## rocksalt LiBr, type: zinc blende
the RPA on a second structure type (on r²SCAN's orbitals) results
random phase approximation (RPA) relative energy of the sphalerite-type structure: 4 meV atom⁻¹
absolute RPA energy difference from the zinc-blende structure: 4 meV atom⁻¹

## cubic LiI, type: zinc blende
the RPA on a second structure type (on r²SCAN's orbitals) results
random phase approximation (RPA) relative energy of the sphalerite-type structure: -11 meV atom⁻¹
absolute RPA energy difference from the zinc-blende structure: 11 meV atom⁻¹

## rocksalt MgSe (Fm-3m, No. 225), type: zinc blende
the RPA on a second structure type (on r²SCAN's orbitals) results
random phase approximation (RPA) relative energy of the sphalerite-type structure: 11 meV atom⁻¹
absolute RPA energy difference from the zinc-blende structure: 11 meV atom⁻¹